Computed values

[DFT-r2SCAN] SmRuGe [Pnma]: g(E_F) = 0.66 per eV per atom
[r²SCAN+rVV10] MnGaCr2Te6 [R3]: stiffness coefficient c15 = 2.6 GPa
[DFT-r2SCAN] Mg5Ni6Sn [Cmmm]: Ni 3d orbital occupancy per atom = 9.1, band center ε_3d − E_F of occupied Ni states = -1.82 eV, Sn 5s orbital occupancy per atom = 1.5, band center ε_5s − E_F of occupied Sn states = -8.53 eV, Sn 5p orbital occupancy per atom = 3.6, band center ε_5p − E_F of occupied Sn states = -4.04 eV
[r²SCAN+U] Na5UO5 [C2/m]: magnitude of the U spin magnetic moment with spin-orbit coupling = 0.84 Bohr magnetons
[DFT-r2SCAN] Zr6C2N [P42/mnm]: unscreened intraband plasma energy = 3.59 eV, minimum unscreened plasma energy over polarizations = 3.40 eV, ħω of the lowest plasmon = 17.18 eV, absorptance averaged over the solar spectrum in the opaque limit = 52 %, daylight transmission at 10 nm thickness = 36 %, hyperbolic window width = 0.00 eV
[DFT-r2SCAN] Zr4N3S [P63/mmc]: computed E_gap = 0.00 eV
[DFT-r2SCAN] Ca3Al3N5 [P-1]: stiffness coefficient c11 = 240 GPa, stiffness coefficient c12 = 89.0 GPa, stiffness coefficient c13 = 57.6 GPa, stiffness coefficient c22 = 196 GPa, stiffness coefficient c23 = 94.1 GPa, stiffness coefficient c33 = 208 GPa
[r²SCAN+rVV10] K2CuSb [Cmcm]: average K Bader charge = 0.74 e, average Cu Bader charge = -0.26 e, average Sb Bader charge = -1.22 e
[DFT-r2SCAN] Hf2CoRhAs2 [Pm]: average Hf Bader charge = 1.69 e, average Co Bader charge = -0.72 e, average Rh Bader charge = -1.07 e, average As Bader charge = -0.80 e
[r²SCAN+rVV10] IrOCl3 [P4_2/mnm]: average Ir Bader charge = 1.68 e, average O Bader charge = -0.79 e, average Cl Bader charge = -0.30 e
[DFT-r2SCAN] Pd12Cu3In [P4/mmm]: unscreened intraband plasma energy = 5.36 eV, minimum unscreened plasma energy over polarizations = 5.14 eV, −ε_1/ε_2 at 633 nm = 0.69, absorptance averaged over the solar spectrum in the opaque limit = 28 %, daylight transmission at 10 nm thickness = 25 %, hyperbolic window width = 0.00 eV
[DFT-r2SCAN] RhIrP [F-43m]: orbital-resolved DOS at E_F for Rh 4d (eV⁻¹ per Rh atom) = 0.28, orbital-resolved DOS at E_F for Ir 5d (eV⁻¹ per Ir atom) = 0.31, orbital-resolved DOS at E_F for P 3p (eV⁻¹ per P atom) = 0.11